Calculated properties

Ta₂Nb₂RuCo₇ [#12], Pt-for-Co substitution (Pt_Co) (site 3 of 4), 1 out of 21
functional: r²SCAN
density of states within about 0.4 eV of the Fermi energy: 1.359 states/eV per atom

VSe₂H [#160], 2D form, 3-layer
functional: HSE06+D3(BJ)
theoretical minimum direct band gap: 2.458 eV

La₂Rh₄CuSn₃ [#115], neutral Sn antisite on the Rh site (Sn_Rh) (site 3 of 3), supercell size: 30 atoms, reference: pure elements
functional: PBEsol
defect formation enthalpy ΔH_f: 0.50 eV

In2Ga2N3As [R3m], (11-20) surface, 8.9 Å film
functional: HSE06
remark: doubtful: this k-mesh is coarse for a metal
electron affinity: 4.48 eV

AgGaP₂Se₆ [#163]
functional: rev-vdW-DF2
theoretical VBM–CBM gap: 0.34 eV
measured: AgGaP2Se6 (α, orthorhombic, Pbca): band gap 2.6 eV

SnSi₃ [#115], Bi-for-Sn substitution (Bi_Sn) (site 2 of 2), 1 out of 6
functional: r²SCAN
energy of substitution: 1.12 eV

ScRh₃Si₇ [#167], As-for-Si substitution (As_Si) (8-fold site), 1 out of 28
functional: MS-PBEl
density of states within about 0.4 eV of the Fermi energy: 0.247 states/eV per atom

Mg₅HfAg₄ [#123], neutral Mg vacancy defect (Vac_Mg) (site 2 of 3), supercell size: 40 atoms, reference: pure elements
functional: r²SCAN
defect formation enthalpy ΔH_f: 1.52 eV